Computed values

formula; space group; functional; theoretical direct band gap [eV]
NaLi2P; Fm-3m; hybrid DFT (HSE06); 3.21
Ba3Zr2O5(O2)2; Immm; r2SCAN+rVV10; 3.27